First-principles data

| Crystal | Symmetry | System | Functional | Remark | Result |
|---|---|---|---|---|---|
| the reaction Rh(CH3C(O)CHC(CH2)O)(acac)2* → Rh(acac)2* + CH3C(O)CHC(CH2)O* on Rh(111) precovered with 23.5 B per nm² | - | 1.57 nm² cell, acac: acetylacetonate | rev-vdW-DF2 | this method missed its lab check on clean surfaces' barriers; the surface itself rearranges; the layer rearranges into a lower form than its reference; the layer has a lower arrangement that the search missed; counts from the reactant's rearranged layer; the search may have missed a lower arrangement of the layer | barrier height from the adsorbed reactant to the transition state 0.50 eV |
| SiH3Cl* dissociation to SiH3* + Cl* over Si-precovered, Si-terminated NiSi2(111) (15.6 adatoms/nm²) | - | 1.15 nm² of surface per periodic cell | r²SCAN+rVV10//rev-vdW-DF2 | the same calculation in rev-vdW-DF2 missed its lab check on clean surfaces' barriers | barrier height from the adsorbed reactant to the transition state 0.79 eV; saddle-point energy with respect to the gaseous reactant 0.52 eV; transition-state energy relative to that on the clean surface, both referenced to the gas phase 0.21 eV |
| monoclinic ZrO2 | P21/c | Ge on Zr's site next to Ta on Zr's site, charge 0, spin 1/2, about C1 symmetry, nucleus: Ge with 3 O at 1.84 to 1.86 Å, part of the defect and with the most spin | PBEsol on HSE06 geometries | this charge is never the stable one | ⁷³Ge NQCC (eQV_zz/h) 23.5 MHz; spin-up minus spin-down electron count in the atom's Voronoi cell 0.424 electrons |
| beta-gallium(III) oxide | C2/m | Re atom occupying a Ga lattice site, charge +1, spin 3/2, on the Ga site with 6 O at a mean 2.00 Å, about Cs symmetry, nucleus: Re with 6 O at 2.00 to 2.06 Å, part of the defect and with the most spin | DD-PBE0 on HSE06 geometries | - | spin-up minus spin-down electron count in the atom's Voronoi cell 2.319 electrons |